{"formula": "Cu replacing Si at the coincidence heterointerface of the tetragonal polymorph of WSi2, (110) face, and the Ti-terminated (111) face of TiN", "case": "one solute atom per 0.71 nm², matched at 4:9 surface cells, rotated by 0.2°, TiN strained by 1.2% and 0.4%", "xc": "r2SCAN", "remark": "not checked against measurements; an idealized interface, with no sites tried inside the TiN", "energy of the solute at its most stable segregation site minus that on a substitutional site in bulk WSi2 [eV]": -0.04}
{"formula": "tetragonal WSi2(110) ∥ 3C-SiC(111) (Si-terminated) coincidence interface with Co on an W site", "case": "substituting on the most compressed W site, one solute atom per 0.71 nm², matched at 4:9 surface cells, rotated by 0.2°, SiC strained by -1.7% and -2.5%", "xc": "r2SCAN", "remark": "not checked against measurements; an idealized interface, with no sites tried inside the SiC", "segregation energy relative to a substitutional site in bulk WSi2 (negative = favorable segregation) [eV]": -1.90}
{"formula": "Si occupying W sites at the (211) twin boundary of C11b WSi2", "case": "one antisite atom per 0.85 nm²", "xc": "PBEsol", "remark": "not checked against measurements", "energy of the solute at its most stable segregation site minus that on a substitutional site in bulk WSi2 [eV]": -2.16}